{"formula": "bare tungsten(110)", "case": "MoOF4 adsorbed on a full inhibitor layer of acetic acid (bound by AcOH → C2H3O2* + ½ H2; 7.4 per nm²), less one molecule per cell,, lateral cell area: 1.48 nm²", "xc": "rev-vdW-DF2//r²SCAN+rVV10", "remark": "not checked against measurements; the inhibitors move aside, over an unknown barrier", "molecular adsorption energy (negative if bound) [eV]": -1.00}
{"formula": "amorphous SiO2 with 4.1 OH per nm²", "case": "bis(cyclopentadienyl)ruthenium adsorbed on a full inhibitor layer of acetic acid (bound by AcOH + OH* → C2H3O2* + H2O; 3.4 per nm²), less one molecule per cell,, 1.45 nm² cell", "xc": "r²SCAN+rVV10", "remark": "not checked against measurements; one patch of a glass that a learned potential made; the slab has a lower form", "molecular adsorption energy (negative if bound) [eV]": -0.61}